DFT (r2SCAN) gives cubic Co21Sn2B6 (cobalt tin boride) in Fm-3m a mean atomic volume of 10.0 Å³ per atom.
DFT (r2SCAN) gives a (11-20)-oriented surface of hexagonal Ta2MnFe3 intermetallic in P6_3/mmc a surface energy γ of 2.76 J m-2.
DFT (r2SCAN) gives the (210) surface of TmNiGa in Pnma (no spin) a work function Φ of 3.61 eV.
a fit to the RPA's screening (on r2SCAN's bands) predicts that tetragonal ZnIn2SnP4 (zinc indium tin phosphide) in I-4 has an inverse screening length of 1.21 Å⁻¹.